Nb2GeSi2As (No. 99) by PBEsol -> modulus of rigidity (G) 121 GPa, E-modulus 292 GPa
iron cobalt arsenide (FeCoAs2) (No. 31) by r²SCAN -> modulus of rigidity (G) 91 GPa, E-modulus 220 GPa
indium selenide (In4Se5) (No. 87) by r²SCAN -> modulus of rigidity (G) 28 GPa, E-modulus 71 GPa
W15Te6Se10S14 (P-6) by r2SCAN+rVV10 -> modulus of rigidity (G) 23 GPa, E-modulus 60 GPa
silver magnesium tin telluride (Ag2MgSnTe4) (No. 82) by r²SCAN -> modulus of rigidity (G) 13 GPa, E-modulus 35 GPa
Y2C electride by r2SCAN+D4 -> modulus of rigidity (G) 33 GPa, E-modulus 86 GPa
CaScAsF2 (P63mc) by r²SCAN -> modulus of rigidity (G) 42 GPa, E-modulus 107 GPa
NbTeI (No. 160) by r2SCAN+rVV10 -> modulus of rigidity (G) 23 GPa, E-modulus 59 GPa
MgSi10C10 (P3m1) by PBEsol -> modulus of rigidity (G) 170 GPa, E-modulus 398 GPa
Tl2AgAl3Si3O12 (No. 9) by r²SCAN -> modulus of rigidity (G) 26 GPa, E-modulus 59 GPa
PtSnO4 (P2/m) by r²SCAN -> modulus of rigidity (G) 92 GPa, E-modulus 241 GPa
zinc-blende AlP (No. 216) by r²SCAN -> modulus of rigidity (G) 52 GPa, E-modulus 130 GPa
cobalt germanide (Co3Ge7) (No. 229) by r²SCAN -> modulus of rigidity (G) 78 GPa, E-modulus 198 GPa
zinc bismuth antimonide (Zn8Bi3Sb13) (No. 1) by r2SCAN+rVV10 -> modulus of rigidity (G) 22 GPa, E-modulus 58 GPa
YZrPd6 (P63/mmc) by r²SCAN -> modulus of rigidity (G) 71 GPa, E-modulus 186 GPa
Bi4Si3O12 (I-43d) by r²SCAN -> modulus of rigidity (G) 56 GPa, E-modulus 130 GPa
NiAgAl2 intermetallic (No. 225) by r²SCAN -> modulus of rigidity (G) 46 GPa, E-modulus 125 GPa
SrIn2Se2S2 (F222) by r2SCAN+rVV10 -> modulus of rigidity (G) 19 GPa, E-modulus 48 GPa
SrNiO2 (Pmmn) by r2SCAN+U -> modulus of rigidity (G) 65 GPa, E-modulus 165 GPa
Hg2TeI2 (No. 19) by r2SCAN+rVV10 -> modulus of rigidity (G) 5 GPa, E-modulus 13 GPa
fluorite-type PtAl2 (Fm-3m) by r²SCAN -> modulus of rigidity (G) 44.6 GPa, E-modulus 121 GPa
MgAlSbTe (No. 160) by r2SCAN+rVV10 -> modulus of rigidity (G) 21 GPa, E-modulus 54 GPa
copper beryllium aluminum oxide (CuBe3AlO5) (No. 160) by r²SCAN -> modulus of rigidity (G) 126 GPa, E-modulus 314 GPa
SrBiFeTiO6 (No. 146) by r2SCAN+U -> modulus of rigidity (G) 63 GPa, E-modulus 163 GPa